First-principles data

At the PET-MAD-S 1.6 (machine-learned potential) level, Sc2InN3 (P-3m1) shows a ΔE relative to the C2/m ordered structure (44% unlike pairs) of -1.115 meV per atom. According to DFT-PBE, Sc2AlN3 (Immm) (remark: doubtful: it includes the strain energy of another functional's geometry) has a ΔE relative to the C2/m ordered structure (44% unlike pairs) of 16.13 meV per atom.